Calculated properties

Y$_2$Ga (Pnma, No. 62) by r2SCAN meta-GGA → mean Bader basin volume (Y) 20.5 Å³, mean Bader basin volume (Ga) 39.2 Å³
YAg$_2$Zn$_9$ (R$\bar{3}$m, No. 166) by r2SCAN meta-GGA → mean Bader basin volume (Y) 15.9 Å³, mean Bader basin volume (Ag) 19.6 Å³, mean Bader basin volume (Zn) 14.9 Å³
In$_2$SeS (P3m1, No. 156) by r²SCAN+rVV10 → mean Bader basin volume (In) 28.8 Å³, mean Bader basin volume (Se) 37.9 Å³, mean Bader basin volume (S) 30.5 Å³
MoFeNi$_2$ (I4/mmm, No. 139) by r2SCAN meta-GGA → mean Bader basin volume (Mo) 13.6 Å³, mean Bader basin volume (Fe) 10.8 Å³, mean Bader basin volume (Ni) 11.7 Å³
BaSrCa3 (Cmcm) by r2SCAN meta-GGA → mean Bader basin volume (Ba) 45.0 Å³, mean Bader basin volume (Sr) 40.3 Å³, mean Bader basin volume (Ca) 54.3 Å³
HfRhCu$_4$ (F$\bar{4}$3m, No. 216) by r2SCAN meta-GGA → mean Bader basin volume (Hf) 12.9 Å³, mean Bader basin volume (Rh) 18.2 Å³, mean Bader basin volume (Cu) 11.8 Å³
Ba$_2$RhZn$_6$ (P$\bar{3}$m1, No. 164) by r2SCAN meta-GGA → mean Bader basin volume (Ba) 27.8 Å³, mean Bader basin volume (Rh) 24.3 Å³, mean Bader basin volume (Zn) 21.7 Å³
Ca6Ag5Si (Cmmm) by r2SCAN meta-GGA → mean Bader basin volume (Ca) 14.8 Å³, mean Bader basin volume (Ag) 33.7 Å³, mean Bader basin volume (Si) 37.8 Å³